- gas-phase dissociation CrCp(CO)(NO) → CrCp(NO) + CO: B2GP-PLYP-D3(BJ)//ωB97X-D3(BJ) (remark: not checked against measurements; a ground state's spin is unsure; spin-contaminated) 0 K bond dissociation energy 1.25 eV
- the gas-phase dissociation SeMe(OtBu) → SeMe + OtBu: CCSD(T)//ωB97X-D3(BJ) (remark: not checked against measurements) 0 K bond dissociation energy 2.39 eV